Calculations on the (11-20) surface of InNiO3 [R3c] (7.8 Å film) with DFT-r2SCAN yield a valence band maximum below the vacuum level of 6.36 eV.
With DFT (LDA), we obtain for the (11-20) surface of dipotassium ditelluride (KTe) [P6₃/mmc] (thickness t = 13.9 Å) a valence band maximum below the vacuum level of 3.91 eV.
With DFT-HSE06, we obtain for the (100) surface of zinc oxide (ZnO) [I4/m] (thickness t = 8.2 Å) a valence band maximum below the vacuum level of 6.51 eV. When ZnO (P63mc) is measured, the ionisation energy is 7.4 eV.
With DFT (LDA), we obtain for a (110)-oriented film of magnesium fluoride (MgF₂) (roughly 10 angstroms thick) a valence band maximum below the vacuum level of 8.97 eV.
With DFT-r2SCAN, we obtain for the (100) surface of Cs₂SnCl₂At₂ [I4/mmm] (thickness t = 5.6 Å) a valence band maximum below the vacuum level of 5.17 eV.
Calculations on the (001) surface of CuPtBiS3 [P212121] (18.7 Å film) with r2SCAN+D3(BJ)-ATM+SOC yield a valence band maximum below the vacuum level of 5.03 eV.
Calculations on the (11-20) surface of BaOsF6 [R-3m] (3.8 Å film) with DFT-HSE06 yield a valence band maximum below the vacuum level of 6.24 eV.
With r2SCAN+D3(BJ)-ATM, we obtain for the (010) surface of strontium orthogermanate (Sr₂GeO₄) [Fddd] (thickness t = 5.2 Å) a valence band maximum below the vacuum level of 5.70 eV.
Calculations on the (100) surface of Sc₂S₂Se [Immm] (thickness t = 3.7 Å) with GAM yield a valence band maximum below the vacuum level of 5.63 eV.
With BEEF-vdW, we obtain for the (11-20) surface of LiBaInCl₆ [P312] (thickness t = 13.1 Å) a valence band maximum below the vacuum level of 7.49 eV.
Calculations on a free-standing 2D crystal of CdI2-type silicon disulfide (1-layer-thick film) with rMS-RPBEl yield a valence band maximum below the vacuum level of 6.44 eV.
Calculations on the (100) surface of Ag₂S₃ [Fdd2] (thickness t = 6.0 Å) with r2SCAN+D4 yield a valence band maximum below the vacuum level of 5.72 eV.
Calculations on the (010) surface of Li₅ReN₄ [Pmmn] (thickness t = 10.0 Å) with DFT-PBEsol yield a valence band maximum below the vacuum level of 4.09 eV.
Calculations on the (10-11) surface of CoAs₂O₆ [P-31m] (thickness t = 9.1 Å) with HISS (remark: not the ground state) yield a valence band maximum below the vacuum level of 9.31 eV.
With DFT-r2SCAN, we obtain for the (010) surface of Mg₃Zn₃S₅Se [Cm] (thickness t = 5.9 Å) a valence band maximum below the vacuum level of 6.15 eV.
Calculations on the (100) surface of SrTcO3 [C2/m] (12.2 Å film) with DFT-HSE06 yield a valence band maximum below the vacuum level of 4.16 eV.
Calculations on the (11-20) surface of Sr₂CoCuP₂ [P-6m2] (thickness t = 3.9 Å) with HSE12s yield a valence band maximum below the vacuum level of 3.82 eV.
Calculations on the (11-20) surface of BeZn4S5 [R3m] (7.4 Å film) with DFT-HSE06 yield a valence band maximum below the vacuum level of 6.86 eV.
With DFT-HSE06, we obtain for the (100) surface of In5P2AsSb2 [Imm2] (8.7 Å film) a valence band maximum below the vacuum level of 5.27 eV.
With DFT-r2SCAN, we obtain for the (100) surface of GdCuO₃ [Pnma] (thickness t = 12.5 Å) a valence band maximum below the vacuum level of 5.82 eV.
With HLE16, we obtain for the (11-20) surface of InAl4P4As [R3m] (5.9 Å film) a valence band maximum below the vacuum level of 6.66 eV.
With HSEsol, we obtain for a free-standing 2D crystal of HfZrVS₆ [Cm] (1-layer-thick film) a valence band maximum below the vacuum level of 6.69 eV.
Calculations on the (001) surface of scheelite-type cesium pertechnetate (thickness t = 10.4 Å) with HLE16 yield a valence band maximum below the vacuum level of 9.14 eV.
With DFT-HSE06, we obtain for a sheet of NiSe2 a valence band maximum below the vacuum level of 5.23 eV.